DFT results

K2BaNpS4 [P2/m] / r2SCAN+rVV10 / hole effective mass along the a axis 1.2 m0 / hole effective mass along the b axis 2.3 m0 / effective mass of holes along c* 42 m0
PbGeTe2 [R-3m] / r2SCAN+rVV10 / effective hole mass parallel to the ab plane 0.099 m0 / hole effective mass along the c axis 0.19 m0
Tl3U2VS6 [C2/m] / DFT (r2SCAN) / hole effective mass along the b axis 0.49 m0 / hole mass 20° off the bc-plane normal 1.4 m0 / effective mass of holes at 20° to the c-axis 7.0 m0
K3LiSi4 [Pnma] / DFT (r2SCAN) / hole effective mass along the b axis 0.92 m0 / hole effective mass along the c axis 5.5 m0 / hole effective mass along the a axis 8.0 m0
Sr2EuSbBr3 [P4/mmm] / r2SCAN+rVV10 / effective hole mass parallel to the ab plane 19 m0 / hole effective mass along the c axis 17 m0
NaGdTi2O6 [Pmn21] / DFT (r2SCAN) / hole effective mass along the a axis 4.9 m0 / hole effective mass along the c axis 5.0 m0 / hole effective mass along the b axis 5.7 m0
C-type VP3O9 / r2SCAN+U / hole mass 6° off the bc-plane normal 4.6 m0 / effective mass of holes at 6° to the c-axis 34 m0
LaCuSeS [P21/c] / DFT (r2SCAN) / effective hole mass 7° away from the [101] direction 0.25 m0 / effective hole mass 12° away from the [10−1] direction 1.0 m0 / hole effective mass along the b axis 1.5 m0
Zn3GeTe2F6 [C2] / DFT (r2SCAN) / hole effective mass along the c axis 0.23 m0 / hole effective mass along the b axis 1.3 m0
NaCuMgF6 [P312] / DFT (r2SCAN) / effective hole mass parallel to the ab plane 23 m0
MgNiP2O7 [P-1] / r2SCAN+U / effective hole mass 6° away from the [111] direction 7.5 m0 / effective hole mass 27° away from the [1−1−1] direction 13 m0 / effective hole mass 2° away from the [01−1] direction 24 m0
Ba2WO5 [Pnma] / DFT (r2SCAN) / hole effective mass along the b axis 4.0 m0 / hole effective mass along the a axis 6.9 m0 / hole effective mass along the c axis 10 m0
RaAg2SnSe4 [I222] / r2SCAN+rVV10 / hole effective mass along the b axis 0.29 m0 / hole effective mass along the a axis 0.40 m0 / hole effective mass along the c axis 0.64 m0
K2MgZrSe4 [P2/m] / r2SCAN+rVV10 / m_h at 2° to [100] 0.58 m0 / hole effective mass along the b axis 0.73 m0 / hole mass 2° off the ab-plane normal 4.1 m0
NaAgF3 [P21/c] / DFT (r2SCAN) / hole effective mass along the b axis 4.5 m0 / hole mass 13° off the ab-plane normal 4.7 m0 / m_h at 13° to [100] 5.5 m0
Ba2SrCaSe4 [P2/m] / r2SCAN+rVV10 / hole mass 8° off the ab-plane normal 0.79 m0 / m_h at 8° to [100] 0.86 m0 / hole effective mass along the b axis 0.87 m0
Ag3P2O7 [Imma] / DFT (r2SCAN) / hole effective mass along the a axis 0.71 m0 / hole effective mass along the b axis 1.8 m0 / hole effective mass along the c axis 2.0 m0
Cs3LaY2S6 [C2/m] / r2SCAN+rVV10 / hole effective mass along the a axis 0.93 m0 / hole effective mass along the b axis 0.94 m0 / effective mass of holes along c* 4.1 m0
BiAlGeO5 [Pbam] / DFT (r2SCAN) / hole effective mass along the b axis 1.1 m0 / hole effective mass along the c axis 1.2 m0 / hole effective mass along the a axis 1.9 m0
Pb2PtNpO6 [C2/m] / DFT (r2SCAN) / hole mass 7° off the ab-plane normal 1.3 m0 / hole effective mass along the b axis 2.5 m0 / m_h at 7° to [100] 4.7 m0
Bi3ZrNbO9 [P21] / DFT (r2SCAN) / hole effective mass along the a axis 1.8 m0 / hole effective mass along the b axis 3.8 m0
C8H12CuN6O4 [P-1] / r2SCAN+rVV10 / m_h at 3° to [100] 3.6 m0 / effective hole mass 4° away from the [01−1] direction 38 m0
RbHgPd2F8 [P-1] / DFT (r2SCAN) / effective mass of holes at 6° to the c-axis 3.0 m0 / m_h at 7° to [100] 8.6 m0
SrTi2O5 [Cmcm] / DFT (r2SCAN) / hole effective mass along the c axis 0.46 m0 / hole effective mass along the a axis 2.6 m0